compound & symmetry & case & method & result \\
\hline
Hf2AlC MAX phase & P63/mmc & - & HSE06 & E$_{form}$ -0.80 eV per atom \\
LuBr2Cl & P1 & on the lattice of InBr2Cl & HSE06 & theoretical band gap E$_g$ 5.15 eV \\
orthorhombic WTiTa$_2$Si$_4$ & Pmm2, no. 25 & - & r2SCAN+SOC & E$_{form}$ -0.23 eV per atom \\
orthorhombic TiPS & Immm, no. 71 & - & PET-OMat-S (machine-learned potential) & E$_{form}$ -1.00 eV per atom \\